Simulation summary

Crystal  Symmetry  System  Method  Remark  CBM depth below vacuum [eV]
GaBSb$_{2}$  #160  (11$\bar{2}$0) facet, 8.0 Å thin film  DFT (LDA)  -  4.4
SnGe3  R3m  (11-20) surface, 8.3 Å film, hydrogen-capped  PBE+D3  -  3.7
indium(III) arsenide (InAs)  -  thin (110)-oriented layer, with a thickness of about 9 Å  DFT-PBE  -  4.1
hexagonal GaTe  P63/mmc  sheet, 2 layers  DFT-PBE  -  3.8
wurtzite SiGe  #186  (10$\bar{1}$0) facet, 10.2 Å thick hydrogen-passivated film  DFT-PBEsol  -  3.6
Al$_{4}$GaP$_{5}$  #160  (11$\bar{2}$0) facet, 3.9 Å thin film  DFT-PBE  -  3.8
GeSi3H  -  sheet, with Cl for the outermost H  DFT-PBEsol  -  5.3
SiSSe  #156  nanosheet, 2 ML  r2SCAN+D3(BJ)  doubtful  5.4